Simulation summary

- tetragonal MgAg$_{2}$Zn in I-4m2: r2SCAN mean net atomic charge of Mg from Bader analysis 1.57 e, mean net atomic charge of Ag from Bader analysis -0.73 e, mean net atomic charge of Zn from Bader analysis -0.11 e
- triclinic CsGeTaS$_{5}$ in P-1: r²SCAN+rVV10 mean net atomic charge of Cs from Bader analysis 0.84 e, mean net atomic charge of Ge from Bader analysis 1.41 e, mean net atomic charge of Ta from Bader analysis 2.22 e, mean net atomic charge of S from Bader analysis -0.89 e
- γ-Nb$_{4}$N$_{3}$: r2SCAN mean net atomic charge of Nb from Bader analysis 1.36 e, mean net atomic charge of N from Bader analysis -1.81 e
- tetragonal Hf$_{2}$Cd in I4/mmm: r2SCAN mean net atomic charge of Hf from Bader analysis 0.48 e, mean net atomic charge of Cd from Bader analysis -0.77 e
- monoclinic C$_{10}$H$_{9}$ClN$_{2}$O$_{4}$ in Pc: r²SCAN+rVV10 mean net atomic charge of C from Bader analysis 0.21 e, mean net atomic charge of H from Bader analysis 0.16 e, mean net atomic charge of O from Bader analysis -1.06 e, mean net atomic charge of N from Bader analysis -1.32 e, mean net atomic charge of Cl from Bader analysis 3.30 e
- HgCdAt4 in P-4m2: r²SCAN+rVV10 mean net atomic charge of Hg from Bader analysis 0.29 e, mean net atomic charge of Cd from Bader analysis 0.69 e, mean net atomic charge of At from Bader analysis -0.25 e
- tetragonal La$_{2}$Ir$_{4}$InSi$_{3}$ in P-4m2: r2SCAN mean net atomic charge of La from Bader analysis 1.63 e, mean net atomic charge of Ir from Bader analysis -1.49 e, mean net atomic charge of In from Bader analysis 0.56 e, mean net atomic charge of Si from Bader analysis 0.71 e
- orthorhombic SrPdCuAl$_{5}$ in Imm2: r2SCAN mean net atomic charge of Sr from Bader analysis 1.35 e, mean net atomic charge of Pd from Bader analysis -3.52 e, mean net atomic charge of Cu from Bader analysis -2.71 e, mean net atomic charge of Al from Bader analysis 0.98 e
- orthorhombic NaCa$_{3}$Sb$_{2}$H in Immm: r²SCAN+rVV10 mean net atomic charge of Na from Bader analysis 0.79 e, mean net atomic charge of Ca from Bader analysis 1.41 e, mean net atomic charge of Sb from Bader analysis -2.10 e, mean net atomic charge of H from Bader analysis -0.82 e
- La3Mg3AuTl2 in P-62m: r2SCAN mean net atomic charge of La from Bader analysis 1.35 e, mean net atomic charge of Mg from Bader analysis 1.23 e, mean net atomic charge of Au from Bader analysis -3.19 e, mean net atomic charge of Tl from Bader analysis -2.27 e
- tetragonal Ti$_{4}$Pd$_{4}$Zn in I4/mmm: r2SCAN mean net atomic charge of Ti from Bader analysis 1.02 e, mean net atomic charge of Pd from Bader analysis -1.02 e, mean net atomic charge of Zn from Bader analysis 0.14 e
- monoclinic CaTi$_{4}$S$_{8}$ in C2/m: r2SCAN mean net atomic charge of Ca from Bader analysis 1.56 e, mean net atomic charge of Ti from Bader analysis 1.81 e, mean net atomic charge of S from Bader analysis -1.10 e
- TlCeCdTe3 in Cmcm: r²SCAN+rVV10 mean net atomic charge of Tl from Bader analysis 0.53 e, mean net atomic charge of Ce from Bader analysis 1.68 e, mean net atomic charge of Cd from Bader analysis 0.44 e, mean net atomic charge of Te from Bader analysis -0.89 e
- hexagonal CsK$_{4}$AuAs$_{2}$ in P6$_{3}$/mmc: r²SCAN+rVV10 mean net atomic charge of Cs from Bader analysis 0.68 e, mean net atomic charge of K from Bader analysis 0.73 e, mean net atomic charge of Au from Bader analysis -0.70 e, mean net atomic charge of As from Bader analysis -1.45 e
- rhombohedral Ba$_{3}$SrBiO$_{6}$ in R-3: r2SCAN mean net atomic charge of Ba from Bader analysis 1.54 e, mean net atomic charge of Sr from Bader analysis 1.54 e, mean net atomic charge of Bi from Bader analysis 2.06 e, mean net atomic charge of O from Bader analysis -1.37 e
- Pd3Sn2Sb in Cmcm: r2SCAN mean net atomic charge of Pd from Bader analysis -0.56 e, mean net atomic charge of Sn from Bader analysis 0.64 e, mean net atomic charge of Sb from Bader analysis 0.39 e
- Au6ZnGa2 in C2/m: r2SCAN mean net atomic charge of Au from Bader analysis -0.37 e, mean net atomic charge of Zn from Bader analysis 0.66 e, mean net atomic charge of Ga from Bader analysis 0.77 e
- tetragonal LaRu$_{2}$GeAs in I4mm: r2SCAN mean net atomic charge of La from Bader analysis 1.58 e, mean net atomic charge of Ru from Bader analysis -0.47 e, mean net atomic charge of Ge from Bader analysis -0.14 e, mean net atomic charge of As from Bader analysis -0.50 e
- tetragonal CoRu$_{2}$Al$_{3}$ in P4/mmm: r2SCAN mean net atomic charge of Co from Bader analysis -1.64 e, mean net atomic charge of Ru from Bader analysis -2.20 e, mean net atomic charge of Al from Bader analysis 2.02 e
- rhombohedral scandium formate in R-3c: r²SCAN+rVV10 mean net atomic charge of Sc from Bader analysis 2.22 e, mean net atomic charge of H from Bader analysis 0.11 e, mean net atomic charge of C from Bader analysis 1.74 e, mean net atomic charge of O from Bader analysis -1.30 e
- tetragonal CeRhAsN in P4/nmm: r2SCAN mean net atomic charge of Ce from Bader analysis 1.95 e, mean net atomic charge of Rh from Bader analysis -0.27 e, mean net atomic charge of As from Bader analysis -0.24 e, mean net atomic charge of N from Bader analysis -1.45 e
- tetragonal Y$_{2}$Rh$_{3}$PtGe$_{4}$ in P-4m2: r2SCAN mean net atomic charge of Y from Bader analysis 1.79 e, mean net atomic charge of Rh from Bader analysis -0.96 e, mean net atomic charge of Pt from Bader analysis -1.00 e, mean net atomic charge of Ge from Bader analysis 0.07 e
- rhombohedral Cs$_{2}$SnTe$_{3}$O$_{12}$ in R-3m: r2SCAN mean net atomic charge of Cs from Bader analysis 0.91 e, mean net atomic charge of Sn from Bader analysis 2.67 e, mean net atomic charge of Te from Bader analysis 3.51 e, mean net atomic charge of O from Bader analysis -1.25 e
- tetragonal SrZn$_{4}$Sn$_{3}$ in P4/mmm: r2SCAN mean net atomic charge of Sr from Bader analysis 1.43 e, mean net atomic charge of Zn from Bader analysis 0.00 e, mean net atomic charge of Sn from Bader analysis -0.48 e